Computed values

- BeO(11-20) covered by CdTe(110): r²SCAN+rVV10 work of separation (WoS) 0.232 J m⁻², shortest film–substrate distance 3.27 Å, interface dipole Δ -0.0594 eV
- Cu(111) covered by BaNb₄O₆(001), coincidence cell 2: r²SCAN+rVV10 work of separation (WoS) 1.37 J m⁻², shortest film–substrate distance 2.23 Å, Φ(BaNb₄O₆) − Φ(Cu) -1.54 eV
- CaF₂(111) covered by ScPt₃(111), coincidence cell 3: r²SCAN+rVV10 (remark: this method failed a lab check: work of separation) work of separation (WoS) 0.819 J m⁻²
- I4/mmm Ba2ZrS4(001) on P-4m2 AlInAs2(100) [zincblende (110)], fit 2: r²SCAN+rVV10 work of separation (WoS) 0.572 J m⁻², shortest film–substrate distance 2.23 Å, interface dipole Δ -1.75 eV
- Fd-3m LiGa(110) on F-43m TiPtGe(110): r²SCAN+rVV10 (remark: this method failed a lab check: work of separation) work of separation (WoS) 3.02 J m⁻²
- Fd-3m YRh2(110) on Pm-3m YMg(110): r²SCAN+rVV10 work of separation (WoS) 3.36 J m⁻², shortest film–substrate distance 2.45 Å, Φ(YRh₂) − Φ(YMg) 0.408 eV
- ScPtSb(110) covered by Na₂PtO₂(010), coincidence cell 2: r²SCAN+rVV10 work of separation (WoS) 1.38 J m⁻², shortest film–substrate distance 2.11 Å, interface dipole Δ -1.53 eV
- F-43m ZnSe(110) on Fm-3m K2Se(110), fit 2: r²SCAN+rVV10 work of separation (WoS) 0.476 J m⁻², shortest film–substrate distance 2.36 Å, interface dipole Δ 2.32 eV